Calculated properties

CHCCHCHCCH_ads on ruthenium (101̄1) was studied in optB88-vdW//rev-vdW-DF2 (remark: the same calculation in rev-vdW-DF2 missed its lab check on binding energies), where its harmonic free energy of adsorption at 10 Pa (200 °C) equals -4.83 eV, its harmonic free energy of adsorption at 10 Pa (300 °C) equals -4.50 eV and its harmonic free energy of adsorption at 10 Pa (400 °C) equals -4.18 eV.
The vacancy–Si complex (v_{Ga}–Si_{Ga}) in monoclinic gallia (charge -1, spin 1/2, on the Ga site with 4 O at a mean 1.84 Å and the Ga site with 4 O at a mean 1.84 Å, about Cs symmetry, nucleus: Ga with 4 O at 1.83 to 1.87 Å, 4.14 Å from the atom with the most spin, mean of 2 alike) was studied in r2SCAN on HSE06 geometries (remark: this charge is never the stable one; the isotropic part lacks core polarization; in a test radical the isotropic part was over 25% off the all-electron value), where its isotropic ⁶⁹Ga hyperfine coupling a equals -10.7 MHz and its axial ⁶⁹Ga hyperfine coupling b (A∥ = a + 2b) equals 0.86 MHz.
Within B2GP-PLYP-D3(BJ)//ωB97X-D3(BJ), gaseous Ru(CO)4(SMe2) (name: tetracarbonyl(dimethyl sulfide)ruthenium) (remark: not checked against measurements) is found to have a vertical ionization energy of 7.99 eV, an adiabatic ionization energy of 7.07 eV, an adiabatic electron affinity (the anion is in loosely held pieces) of 0.99 eV and an anion vertical detachment energy (the anion is in loosely held pieces) of 3.20 eV.
The etch step (*O)Si(CH3)3 + HCl(g) → *OH + SiCl(CH3)3(g) (HCl breaking the last Si-O back bond) on α-cristobalite SiO2(101) with 4.9 single silanols per nm² (1.63 nm² cell) was studied in r2SCAN+rVV10 (remark: this method missed its lab check on barriers), where its activation barrier (from the adsorbed state) equals 1.18 eV, its transition-state energy (relative to the separated reactants) equals 0.90 eV, its reverse barrier (from the adsorbed products) equals 1.17 eV and its overall barrier (largest rise from any state to a later one, desorption included) equals 1.18 eV.
the gas-phase reaction Zr(NMe2)4(NH3) → Zr(NMe2)4 + NH3 was studied in PBE0-D3(BJ) (remark: not checked against measurements), where its bond dissociation enthalpy at 298 K equals 40.6 kJ/mol and its reaction entropy at 298 K and 1 bar equals 143 J/(mol K).
An O atom (bonded to 4 Zn; 2.81 Å from the defect) at an O vacancy holding one H (charge -1; as H on metal; the missing O was bonded to 2 Ga and 2 Zn; nearest metals Ga at 1.8 Å, Ga at 2.2 Å, Zn at 2.4 Å, Zn at 2.6 Å and Zn at 2.9 Å) in amorphous indium gallium zinc oxide with an atomic ratio of In:Ga:Zn = 1:3:6 was studied in r2SCAN meta-GGA (remark: such values missed their lab check; a learned potential made the glass; metals trap two of the electrons, and in HSE06 such forms are almost never as stable as charge +1), where its quadrupole coupling C_Q of ¹⁷O equals 2.87 MHz and its field-gradient asymmetry η equals 0.81.
cleavage of the LaF–F bond in gas-phase LaF₂ was studied in ωB97M-V//ωB97X-D3(BJ) (remark: not checked against measurements; spin-contaminated), where its bond dissociation energy at 0 K equals 6.58 eV.
the gas-phase dissociative ionization e⁻ + CF3CH=CF2 → CF2=CH + CF3⁺ + 2 e⁻ (parent molecule: 1,1,3,3,3-pentafluoropropene) was studied in r2SCAN-D4//ωB97X-D3(BJ), where its thermochemical threshold energy at 0 K equals 13.55 eV.